{"formula": "Ba3CS", "sg": "I4_1/amd, no. 141", "xc": "DFT-r2SCAN", "V/N [Å³/atom]": 41.3}
{"formula": "BeCuLiSiO4", "sg": "I-4, no. 82", "xc": "r2SCAN+rVV10", "bulk modulus K [GPa]": 141}
{"formula": "Ni7Ca2(0001)", "sg": "R-3m, no. 166", "xc": "DFT-r2SCAN", "workfunction [eV]": 2.74}
{"formula": "Y2Eu2Se5", "sg": "Cmcm, no. 63", "xc": "DFT-r2SCAN", "density [g cm⁻³]": 5.76, "energy relative to competing phases [meV/atom]": 24, "energy of cohesion [eV/atom]": 5.05, "total density of states (TDOS) at EF [per eV per atom]": 0.25}
{"formula": "Al3LiSi2N6", "sg": "Pmc2_1, no. 26", "xc": "DFT-HSE06", "net magnetic moment μ [μB per atom]": 0.00}
{"formula": "TiHfAg2O5", "sg": "Cmcm, no. 63", "xc": "DFT-r2SCAN", "calculated Eg [eV]": 2.10}
{"formula": "V2IrO6", "sg": "C2/m, no. 12", "xc": "DFT-r2SCAN", "formation energy from the elements [eV/atom]": -2.06}
{"formula": "PrCoO3 (praseodymium cobaltate)", "sg": "Pnma, no. 62", "xc": "r2SCAN+U", "remark": "4f levels left out", "calculated Eg [eV]": 1.30}
{"formula": "Sb2As2Se3", "sg": "R-3m", "xc": "optB86b-vdW", "net magnetic moment μ [μB per atom]": 0.00}
{"formula": "Cs2RuO4", "sg": "Pnma", "xc": "DFT-r2SCAN", "formation energy from the elements [eV/atom]": -1.50}
{"formula": "AgHg6InSi4O4F24", "sg": "P1", "xc": "DFT-r2SCAN", "formation energy from the elements [eV/atom]": -2.38}
{"formula": "TaTiTbN4", "sg": "Pnma, no. 62", "xc": "DFT-r2SCAN", "formation energy from the elements [eV/atom]": -1.67}
{"formula": "TcMo2B2(111)", "sg": "P4/mbm, no. 127", "xc": "DFT-r2SCAN", "workfunction [eV]": 4.89}
{"formula": "CaCd7Al8As8S8", "sg": "R3m", "xc": "r2SCAN+rVV10", "V/N [Å³/atom]": 22.8}
{"formula": "CrBa2S4", "sg": "Pnma, no. 62", "xc": "DFT-r2SCAN", "density [g cm⁻³]": 4.04, "energy relative to competing phases [meV/atom]": 30, "energy of cohesion [eV/atom]": 4.52}
{"formula": "TaSc2S5", "sg": "P-1, no. 2", "xc": "r2SCAN+rVV10", "density [g cm⁻³]": 4.37, "energy relative to competing phases [meV/atom]": 71, "energy of cohesion [eV/atom]": 5.79, "total density of states (TDOS) at EF [per eV per atom]": 0.24}